{"compound": "BaAl2Si2", "space_group": "I4/mmm", "system": "compare: structure", "method": "LDA against the same structure", "LDA energy relative to the lower-energy structure reported for its trial [meV per atom]": -4}